Computed values

the aqueous cleavage of the P-O bond of PO(OH)2-OPO(OH)2 (a cluster model of phosphosilicate glass) by F⁻, 3 further explicit waters, etchant at 1 mol/L, associative path / PBE0-D3(BJ)/SMD//B3LYP-D4 (remark: this method missed its lab check; the change with temperature is unreliable) / log10 of the Eyring rate per bond in s⁻¹ (80 °C, 1 mol/L of etchant) -1.8
Sc–O scission reaction between HF and a water-solvated scandium silicate cluster (Sc(OH)₂(H₂O)-OSi(OH)₃), 3 extra explicit H2O, [etchant] = 1 M, incoming ligand coordinates to the metal first / PBE0-D3(BJ)/SMD//B3LYP-D4 (remark: this method missed its lab check; the change with temperature is unreliable; the metal has fewer neighbors than in many solids, so may react far more easily than its film; the metal may hold too few waters; ωB97M-V's barriers on metals are below measured ones; forms with a further bridge, which can be much lower, were left out) / log10 of the Eyring rate per bond in s⁻¹ (80 °C, 1 mol/L of etchant) 4.9
the aqueous cleavage of the Ge-Si bond of GeH2(SiH3)-SiH3 (a cluster model of SiGe) by OH⁻, 1 further explicit water, etchant at 1 mol/L, direct path with no adduct / r2SCAN-D4/SMD//B3LYP-D4 (remark: this method missed its lab check; the change with temperature is unreliable; with so few waters the barrier may be far off; ωB97M-V's barriers for Ge and SiGe are far above those from measured etch rates) / log10 of the Eyring rate per bond in s⁻¹ (80 °C, 1 mol/L of etchant) -0.4
acid hydrolysis of the Si–N bond of SiF₂-NH in the SiF₂NH(SiH₂NH)₃ ring (silicon nitride cluster model) with H₃O⁺ in aqueous solution, extra explicit waters: 3, etchant: 1 M, mechanism: associative / r2SCAN-D4/SMD//B3LYP-D4 (remark: this method missed its lab check; the change with temperature is unreliable; ωB97M-V's Si-N barriers are far below those from measured etch rates) / log10 of the Eyring rate per bond in s⁻¹ (80 °C, 1 mol/L of etchant) 3.6 / log10 of the Eyring rate per bond in s⁻¹ (160 °C, 1 mol/L of etchant) 3.7
Si–N bond cleavage by HF at SiF₂-NH in the SiF₂NH(SiH₂NH)₃ ring (silicon nitride cluster model) in aqueous solution, extra explicit waters: 3, etchant: 1 M, mechanism: associative / PBE0-D3(BJ)/SMD//B3LYP-D4 (remark: this method missed its lab check; the change with temperature is unreliable; ωB97M-V's Si-N barriers are far below those from measured etch rates) / log10 of the Eyring rate per bond in s⁻¹ (80 °C, 1 mol/L of etchant) 6.0
H₃PO₄-mediated In–O bond scission in the In₂O₃ model cluster In(OH)₂(H₂O)-OIn(OH)₂(H₂O) in water, 3 extra explicit H2O, [etchant] = 1 M, incoming ligand coordinates to the metal first / LC-ωPBE-D3(BJ)/SMD//B3LYP-D4 (remark: this method missed its lab check; the change with temperature is unreliable; the metal has fewer neighbors than in many solids, so may react far more easily than its film; the metal may hold too few waters; ωB97M-V's barriers on metals are below measured ones; forms with a further bridge, which can be much lower, were left out) / log10 of the Eyring rate per bond in s⁻¹ (80 °C, 1 mol/L of etchant) 5.5 / log10 of the Eyring rate per bond in s⁻¹ (160 °C, 1 mol/L of etchant) 6.8
aqueous-phase scission of the silicon–oxygen bond in SiF₃-OSi(OH)₃ (a molecular model for SiO₂) by the OH⁻ ion, extra explicit waters: 2, etchant: 1 M, mechanism: associative / r2SCAN-D4/SMD//B3LYP-D4 (remark: this method missed its lab check; the change with temperature is unreliable) / log10 of the Eyring rate per bond in s⁻¹ (80 °C, 1 mol/L of etchant) 3.0
aqueous cleavage of the Sn-O bond of Sn(CH3)(OH)2-OSn(OH)2CH3 (a cluster model of a tin-oxo resist) by HF2⁻ with NH4⁺, route starting with metal binding of the new group, in 1 M pre-associated etchant with 3 extra explicit solvent waters / r2SCAN-D4/SMD//B3LYP-D4 (remark: this method missed its lab check; the change with temperature is unreliable; the metal has fewer neighbors than in many solids, so may react far more easily than its film; the metal may hold too few waters; ωB97M-V's barriers on metals are below measured ones; forms with a further bridge, which can be much lower, were left out) / log10 of the Eyring rate per bond in s⁻¹ (80 °C, 1 mol/L of preassociated etchant) 7.5
water-induced Si–O bond scission in aqueous Si(OH)F₂-OSiH₃ (a molecular model of SiO₂), no explicit water beyond the model, etchant concentration 1 mol·L⁻¹, associative mechanism / DLPNO-CCSD(T)/CBS//B3LYP-D4 plus ωB97M-V/SMD solvation (remark: this method missed its lab check; the change with temperature is unreliable) / log10 of the Eyring rate per bond in s⁻¹ (80 °C, in pure water) -7.4 / log10 of the Eyring rate per bond in s⁻¹ (160 °C, in pure water) -4.6
the aqueous oxidation of the Si-H bond of Si(SiH3)3-H (a cluster model of silicon) by H2O2, 3 further explicit waters, etchant at 1 mol/L, one-step oxidation / LC-ωPBE-D3(BJ)/SMD//B3LYP-D4 (remark: this method missed its lab check; the change with temperature is unreliable) / log10 of the Eyring rate per bond in s⁻¹ (80 °C, 1 mol/L of etchant) -13.3
the aqueous cleavage of the Al-P bond of AlCl2(H2O)-PH2 (a cluster model of AlP) by OH⁻, 3 further explicit waters, etchant at 1 mol/L, hydrolysis / PBE0-D3(BJ)/SMD//B3LYP-D4 (remark: this method missed its lab check; the change with temperature is unreliable; a lower path may exist; the metal has fewer neighbors than in many solids, so may react far more easily than its film; the metal may hold too few waters; ωB97M-V's barriers on metals are below measured ones) / log10 of the Eyring rate per bond in s⁻¹ (80 °C, 1 mol/L of etchant) 5.1
H₃O⁺-mediated hydrolytic cleavage of the Si–Si bond in the silicon model cluster SiHF₂-SiH₃ in aqueous acid, extra explicit waters: 3, etchant: 1 M, mechanism: associative / DLPNO-CCSD(T)/CBS//B3LYP-D4 plus ωB97M-V/SMD solvation (remark: this method missed its lab check; the change with temperature is unreliable; probably too high, as the hydronium must stay beside the bond) / log10 of the Eyring rate per bond in s⁻¹ (80 °C, 1 mol/L of etchant) -13.2 / log10 of the Eyring rate per bond in s⁻¹ (160 °C, 1 mol/L of etchant) -10.3
aqueous cleavage of the Si-O bond of Si(OH)3-OB(OH)2 (a cluster model of borosilicate glass) by F⁻ with NH4⁺, associative mechanism, 3 additional explicit waters, preformed etchant complex at 1 mol/L / r2SCAN-D4/SMD//B3LYP-D4 (remark: this method missed its lab check; the change with temperature is unreliable) / log10 of the Eyring rate per bond in s⁻¹ (80 °C, 1 mol/L of preassociated etchant) 4.7
wet step in which water, helped by H₃PO₄, hydrolyses the Si-O bond of Si(OH)₃-OSi(CH₃)₃ (silylated oxide or low-k film cluster model) in aqueous solution, extra explicit waters: 3, etchant: 1 M, mechanism: associative / r2SCAN-D4/SMD//B3LYP-D4 (remark: this method missed its lab check; the change with temperature is unreliable) / log10 of the Eyring rate per bond in s⁻¹ (80 °C, 1 mol/L of etchant) -0.3 / log10 of the Eyring rate per bond in s⁻¹ (160 °C, 1 mol/L of etchant) 0.1
Si–C cleavage reaction of SiF₃-CH₂Si(OH)₃ (a cluster modeling SiC or SiCO) with HF in water, extra explicit waters: 3, etchant: 1 M, mechanism: associative / ωB97M-V/C-PCM//B3LYP-D4 (remark: this method missed its lab check; the change with temperature is unreliable) / log10 of the Eyring rate per bond in s⁻¹ (80 °C, 1 mol/L of etchant) -9.9
aqueous cleavage of the Sn-O bond of Sn(CH3)(OH)2-OSn(OH)2CH3 (a cluster model of a tin-oxo resist) by two HF, route starting with metal binding of the new group, in 1 M pre-associated etchant with 3 extra explicit solvent waters / ωB97M-V/SMD//B3LYP-D4 (remark: this method missed its lab check; the change with temperature is unreliable; the metal has fewer neighbors than in many solids, so may react far more easily than its film; the metal may hold too few waters; ωB97M-V's barriers on metals are below measured ones; forms with a further bridge, which can be much lower, were left out) / log10 of the Eyring rate per bond in s⁻¹ (80 °C, 1 mol/L of preassociated etchant) 7.4
H₃PO₄-aided Si-O hydrolysis step in aqueous etching of Zr silicate (cluster model Si(OH)₃-OZr(OH)₃), extra explicit waters: 3, etchant: 1 M, mechanism: associative / PBE0-D3(BJ)/SMD//B3LYP-D4 (remark: this method missed its lab check; the metal has fewer neighbors than in many solids, so may react far more easily than its film; the metal may hold too few waters; forms with a further bridge, which can be much lower, were left out) / log10 of the Eyring rate per bond in s⁻¹ (25 °C, 1 mol/L of etchant) -1.5
reaction of HF(aq) with the low-k SiOCH model cluster Si(CH₃)(OH)₂-OSiH₃ that cleaves the Si–O bond, no explicit water beyond the model, etchant concentration 1 mol·L⁻¹, associative mechanism / r2SCAN-D4/SMD//B3LYP-D4 (remark: this method missed its lab check; the change with temperature is unreliable) / log10 of the Eyring rate per bond in s⁻¹ (80 °C, 1 mol/L of etchant) -1.7
aqueous cleavage of the Si-H bond of Si(OH)-H on an edge of a ten-atom cage cut from silicon and capped with H, as on a (100) face (a cluster model of silicon) by HF2⁻ with NH4⁺, microsolvated by 3 additional H2O, c(preassociated etchant) = 1 mol/L, direct path without an adduct / ωB97M-V/C-PCM//B3LYP-D4 (remark: this method missed its lab check; the change with temperature is unreliable) / log10 of the Eyring rate per bond in s⁻¹ (80 °C, 1 mol/L of preassociated etchant) -4.2
the aqueous cleavage of the Zr-O bond of Zr(OH)3-OZr(OH)3 (a cluster model of ZrO2) by H2SO4, 3 further explicit waters, etchant at 1 mol/L, its parts already together, a path on which the metal first binds the new group / r2SCAN-D4/SMD//B3LYP-D4 (remark: this method missed its lab check; the change with temperature is unreliable; the metal has fewer neighbors than in many solids, so may react far more easily than its film; the metal may hold too few waters; ωB97M-V's barriers on metals are below measured ones; forms with a further bridge, which can be much lower, were left out) / log10 of the Eyring rate per bond in s⁻¹ (80 °C, 1 mol/L of preassociated etchant) 5.5 / log10 of the Eyring rate per bond in s⁻¹ (160 °C, 1 mol/L of preassociated etchant) 6.8
reaction in which HF, acting with the H₃O⁺ cation, splits the Hf–O bond of Hf(OSiH₃)₂(OH)–OSiH₃ (a cluster model of hafnium silicate) in water, route starting with metal binding of the new group, in 1 M pre-associated etchant with 3 extra explicit solvent waters / PBE0-D3(BJ)/SMD//B3LYP-D4 (remark: this method missed its lab check; the change with temperature is unreliable; the metal has fewer neighbors than in many solids, so may react far more easily than its film; the metal may hold too few waters; ωB97M-V's barriers on metals are below measured ones; forms with a further bridge, which can be much lower, were left out) / log10 of the Eyring rate per bond in s⁻¹ (80 °C, 1 mol/L of preassociated etchant) 7.2
the aqueous cleavage of the Si-C bond of Si(OH)3-CH3 (a cluster model of a low-k organosilicate) by HF2⁻, 1 further explicit water, etchant at 1 mol/L, associative path / r2SCAN-D4/SMD//B3LYP-D4 (remark: this method missed its lab check; the change with temperature is unreliable; B3LYP-D4 and ωB97M-V disagree, so the saddle may be misplaced; with so few waters the barrier may be far off) / log10 of the Eyring rate per bond in s⁻¹ (80 °C, 1 mol/L of etchant) -8.5
attack of two HF on the Si–O bond of Si(NH₂)(OH)₂–OSiH₃ (SiON cluster model) in water, associative mechanism, 3 additional explicit waters, preformed etchant complex at 1 mol/L / r2SCAN-D4/SMD//B3LYP-D4 (remark: this method missed its lab check; the change with temperature is unreliable; probably overstates the barrier, as another protonated group would leave first) / log10 of the Eyring rate per bond in s⁻¹ (80 °C, 1 mol/L of preassociated etchant) 6.7
aqueous-phase scission of the silicon–oxygen bond in Si(OSiH₃)(OH)₂-OSiH₃ (a molecular model for SiO₂) by the HF₂⁻ ion, no explicit water beyond the model, etchant concentration 1 mol·L⁻¹, associative mechanism / DLPNO-CCSD(T)/CBS//B3LYP-D4 plus ωB97M-V/SMD solvation (remark: this method missed its lab check; the change with temperature is unreliable; with so few waters the barrier may be far off) / log10 of the Eyring rate per bond in s⁻¹ (80 °C, 1 mol/L of etchant) 6.4